Ga3AsSb2 (Cc), P1 order by PBEsol → formation energy -0.2 eV/atom
SnGeS₂ (Pmn2₁, #31), sheared by +1.8% between the [001] and [100] axes by PBEsol0 → computed band gap 1.8 eV
alpha-BeCl₂, +1.5% uniaxial deformation along [001] by r2SCAN+D3(BJ) → mean electron effective mass 0.62 m_e
Ba₂H₃NO₆ (P6̄2m, #189), +2% strain along the [0001] axis, no transverse cell relaxation by HSE06@PBE → computed smallest direct gap 4.560 eV
Ca3SO6 (Cmcm), at 2 GPa by PBE → mean electron effective mass 0.60 m_e
Ba3Y2S6 (I4/mmm) by PET-MAD-S 1.6+D3(BJ) (machine-learned potential) → formation energy -2.5 eV/atom
In₂TeSe, two-dimensional crystal by PBEsol (remark: without LO-TO splitting) → highest zone-center phonon frequency 213 cm-1
InSc₄LaN₆ (C2/m, #12) by MACE-MPA-0+D3(BJ) (machine-learned potential) → bulk modulus 173 GPa
VSrRbO₄ (P2₁2₁2₁, #19) by PBE+U → net magnetic moment 0.0 μB/atom
CuGaBTe4 (I-4), -2% uniaxial strain along [001] by PBE → computed band gap 0.0 eV
MoZrS₄ (P6̄m2, #187), +1.6% strain along the [0001] axis, no transverse cell relaxation by LDA (remark: doubtful) → density of states within about 0.2 eV of the Fermi level 0.174 states/eV per atom
Al₂SeS (P6̄m2, #187) by PBE+D3(BJ) → lattice constant a 3.636 Å, lattice constant c 15.99 Å, density 2.993 g/cm³, mean distance to the nearest neighbour 2.382 Å, shortest distance from S to its first shell of neighbours 2.337 Å, longest distance from S to its first shell of neighbours 2.337 Å
ZnIn (Pmma) by PBE → density 6.861 g/cm³, mean distance to the nearest neighbour 2.861 Å, lattice constant a 5.448 Å, lattice constant b 3.414 Å, lattice constant c 4.689 Å, mean distance from the In site to its 12 nearest neighbours 3.166 Å
In₄TeSSe₂, two-dimensional crystal by HSE06@PBE (remark: doubtful) → ionization energy 6.2 eV
Pt₂HfSSe₅, two-dimensional crystal by HSE06@PBE (remark: doubtful) → ionization energy 6.0 eV
AlInO₃ (R32, #155), +2.25% uniaxial deformation along [0001] by r²SCAN → volume 11 Å³/atom